Task: estimate the HSE06 result for a Zr substitutional on Ga in GaP (charge -1, spin 1, about Td symmetry, nucleus: P with 4 Ga at 2.35 to 2.37 Å, 4.53 Å from the atom with the most spin, mean of 12 alike) (remark: the isotropic part lacks core polarization).
Answer: principal ³¹P hyperfine value (smallest in size) -0.54 MHz, principal ³¹P hyperfine value (middle in size) -1.58 MHz and principal ³¹P hyperfine value (largest in size) -2.45 MHz

Task: estimate the HSE06 result for a defect pair of a P-on-In antisite and a P-on-In antisite in InP (charge -1, spin 1/2, about C1 symmetry, nucleus: P with 3 P at 2.22 to 2.26 Å, part of the defect, 4.81 Å from the atom with the most spin) (remark: this charge is never the stable one; rough, as it's sensitive to the k-mesh; the isotropic part lacks core polarization).
Answer: principal ³¹P hyperfine value (smallest in size) -2.72 MHz, principal ³¹P hyperfine value (middle in size) -9.68 MHz and principal ³¹P hyperfine value (largest in size) -11.3 MHz

Q: What does HSE06 give for a defect pair of a Be substitutional on Ga and a P substitutional on N in GaN (charge 0, spin 1/2, about Cs symmetry, nucleus: P with 3 Ga at 2.24 to 2.25 Å and 1 Be at 2.25 Å, part of the defect and with the most spin) (remark: the isotropic part lacks core polarization)?
A: The principal ³¹P hyperfine value (smallest in size) is 69.2 MHz, the principal ³¹P hyperfine value (middle in size) is 69.4 MHz and the principal ³¹P hyperfine value (largest in size) is 666 MHz.